Simulation summary

PBEsol on HSE06 geometries run on wurtzite GaN [P63mc], Fe on Ga's site next to a vacancy of N, charge +1, spin 5/2, about Cs symmetry, nucleus: Ga with 4 N at 1.94 to 1.95 Å, 3.19 Å from the atom with the most spin, mean of 2 alike (remark: the isotropic part lacks core polarization) finished: A_iso(⁶⁹Ga) = 11.8 MHz, b(⁶⁹Ga) (axial hf term, A∥ = a + 2b) = 1.59 MHz
HSE06 run on monoclinic gallium sesquioxide, As on the O site (AsO), charge 0, spin 1/2, on the O site with 3 Ga at a mean 1.91 Å, about Cs symmetry, nucleus: Ga with 5 O at 1.94 to 2.17 Å and 1 As at 2.34 Å, 2.34 Å from the atom with the most spin, mean of 2 alike (remark: this charge is never the stable one; the isotropic part lacks core polarization) finished: A_iso(⁶⁹Ga) = 80.5 MHz, b(⁶⁹Ga) (axial hf term, A∥ = a + 2b) = 7.36 MHz